DFT results

## (010) Sn<sub>2</sub>CdHgCs<sub>4</sub> surface (P-1, No. 2)
r2SCAN+rVV10 results
remark: perhaps lowered by a distortion
specific surface energy: 0.25 J/m²

## (111) InK<sub>5</sub>Se<sub>4</sub> surface (Pbca, No. 61)
r2SCAN+rVV10 results
remark: perhaps lowered by a distortion
specific surface energy: 0.21 J/m²

## GeRuSe (Pmn21), (100) surface
r2SCAN+rVV10 results
specific surface energy: 1.46 J/m²

## (11-20) CrAlO<sub>3</sub> surface (R3c, No. 161)
r2SCAN+U results
specific surface energy: 2.21 J/m²